{"compound": "orthorhombic AuSn₈Sb", "space_group": "C222", "system": "+0.75% equibiaxial strain in (001)", "method": "DFT-PBE", "cell volume per atom [Å^3/atom]": 28.5}
{"compound": "orthorhombic TaVN₂", "space_group": "Pmm2", "method": "PET-OMAD-S (machine-learned potential)", "cell volume per atom [Å^3/atom]": 9.6}
{"compound": "Mg2H2SiO5", "space_group": "Imm2", "method": "DFT-PBEsol", "cell volume per atom [Å^3/atom]": 11.6}
{"compound": "trigonal Cd₈S₇Se", "space_group": "P3m1", "system": "+4.5% strain applied along the [11̄00] axis", "method": "Stillinger-Weber (force field)", "cell volume per atom [Å^3/atom]": 25.8}